{"formula": "GaAs", "sg": "P6_3/mmc", "xc": "DFT (LDA)", "density of states at the Fermi level [states/eV per atom]": 0.391, "mean Fermi velocity [10⁵ m/s]": 8.555, "energy relative to the zinc blende structure [meV/atom]": 315.8}
{"formula": "TaTiC2", "sg": "P-6m2", "case": "under 3 GPa pressure", "xc": "PBEsol+SOC", "density of states at the Fermi level [states/eV per atom]": 0.435, "mean Fermi velocity [10⁵ m/s]": 5.213}
{"formula": "Si5Ge2CSn2", "sg": "Imm2", "case": "at 6 GPa", "xc": "DFT (PBE)", "density of states at the Fermi level [states/eV per atom]": 0.123}
{"formula": "TiTaNi2Al4", "sg": "Pmm2", "xc": "DFT (PBEsol)", "density of states at the Fermi level [states/eV per atom]": 0.658}
{"formula": "VWO5", "sg": "I4mm", "case": "same cell size and shape as HfWO5", "xc": "DFT (PBE)", "density of states at the Fermi level [states/eV per atom]": 0.367, "spin polarisation near the Fermi level [%]": 96.17, "largest spin moment on one atom [μB]": 0.953}
{"formula": "anti-CdI2-type Ag2O", "case": "uniaxial strain ∥ [11-20]: -2%", "xc": "DFT (r2SCAN)", "density of states at the Fermi level [states/eV per atom]": 0.635, "mean Fermi velocity [10⁵ m/s]": 3.712, "energy relative to the unstrained cell [meV/atom]": 0.923, "uniaxial stress, positive in tension [GPa]": -1.056}
{"formula": "YSe", "sg": "Fm-3m", "case": "on the lattice of YS", "xc": "DFT (PBE)", "density of states at the Fermi level [states/eV per atom]": 0.447, "mean Fermi velocity [10⁵ m/s]": 9.233}
{"formula": "Cu5NiSn2", "sg": "Amm2", "case": "under 10 GPa pressure", "xc": "RPBE", "density of states at the Fermi level [states/eV per atom]": 0.367}
{"formula": "HfWSi4", "sg": "F222", "xc": "DFT (r2SCAN)", "density of states at the Fermi level [states/eV per atom]": 0.192}
{"formula": "AlRe3", "sg": "Fm-3m", "xc": "WC", "remark": "doubtful", "density of states at the Fermi level [states/eV per atom]": 0.952, "mean Fermi velocity [10⁵ m/s]": 3.315}
{"formula": "fluorite-type NiSi2", "xc": "DFT (PBE)", "density of states at the Fermi level [states/eV per atom]": 0.305}
{"formula": "ordered Cd0.5Zn0.5O", "sg": "P4/mmm", "xc": "rev-vdW-DF2", "density of states at the Fermi level [states/eV per atom]": 0.097}
{"formula": "TiNb", "sg": "Pm-3m", "xc": "DFT (PBE)", "density of states at the Fermi level [states/eV per atom]": 2.086, "shear modulus (Hill average) [GPa]": 8.33, "Young's modulus (Hill average) [GPa]": 24.49, "energy relative to the Pmmn structure [meV/atom]": -18.02, "Poisson's ratio (Hill average)": 0.470, "longitudinal speed of sound in a polycrystal [km/s]": 4.683, "measured": "Ti0.5Nb0.5 (alloy, β, Im-3m): Young's modulus 85 GPa (polycrystal, annealed 800 °C, water quenched)"}
{"formula": "InS", "sg": "Fm-3m", "xc": "DFT (PBE)", "density of states at the Fermi level [states/eV per atom]": 0.527, "mean Fermi velocity [10⁵ m/s]": 7.452}
{"formula": "PtRu2GaAl2", "sg": "Cmmm", "case": "on the lattice of PtNi2GaAl2", "xc": "DFT (PBE)", "density of states at the Fermi level [states/eV per atom]": 0.213}
{"formula": "HfSi", "sg": "Pm-3m", "xc": "DFT (PBE)", "density of states at the Fermi level [states/eV per atom]": 1.251}